DFT results

Ca3SrNb2O9 (space group P-3m1)
functional: r²SCAN+D3(BJ)
highest zone-centre vibration of the computed cell: 893.6 cm⁻¹

V₄CrMn (space group #123)
functional: r²SCAN+rVV10
formation energy: -0.08 eV/atom

NaLuAs₂O₇ (space group #5)
functional: r2SCAN
mean distance from the Lu site to its 6 nearest neighbours: 2.198 Å

Rb₃GaH₆ (space group #225)
functional: PET-OMat-S (machine-learned potential)
bulk modulus: 22 GPa

SiSn (space group #44)
functional: r2SCAN
remark: doubtful: the gap is so narrow that the bands may be crossed or inverted
computed band gap: 0.12 eV

Cd4HgS2Se3 (space group R3m)
functional: AM05
volume: 27.4 Å³/atom

Zn6MgS6Se (space group R3m)
functional: HSE06
computed band gap: 2.78 eV

NaAlO2 (space group I-42d), on the lattice of NaGaO2
functional: HISS
computed band gap: 6.50 eV

Ti₂V₃Fe (space group #166)
functional: r2SCAN
volume: 14.0 Å³/atom

Ca4BiTe2Br (space group I4/mmm), at 2 GPa
functional: HSE06
change in volume: -5.159 %

rock-salt SrO (space group #225), -2.4% strain along [111], no Poisson relaxation
functional: PBEsol
lowest optical phonon at the zone centre (negative if imaginary): 218.4 cm⁻¹
mean electronic relative permittivity: 3.901
long-wavelength refractive index (mean over directions): 1.975
birefringence (extraordinary less ordinary index): -0.009
measured: unstrained SrO (Fm-3m): refractive index = 1.87 (at 589.3 nm, 293 K); unstrained SrO (rock-salt, Fm-3m): electronic permittivity = 3.45

In₂GaAlSb₃As (space group #1), (001) plane strained biaxially by +2%, remaining dimensions unchanged
functional: r2SCAN
computed band gap: 0.22 eV

ThCdNAs (space group #166)
functional: SevenNet-0+D3(BJ) (machine-learned potential)
volume: 20.4 Å³/atom

HfPtSi (space group F-43m)
functional: r2SCAN
lattice constant a: 6.063 Å
density: 11.97 g/cm³
mean distance to the nearest neighbour: 2.625 Å
shortest distance from Pt to another atom: 2.625 Å

ScAgTe₂ (space group #164)
functional: HSE06+D3
computed smallest direct gap: 1.685 eV

CuAgB₂O₄ (space group #5)
functional: HSE06+D3
density: 4.527 g/cm³
mean distance to the nearest neighbour: 1.603 Å
lattice constant a: 5.903 Å
lattice constant b: 8.459 Å
lattice constant c: 4.039 Å
β of the conventional cell: 110.8 °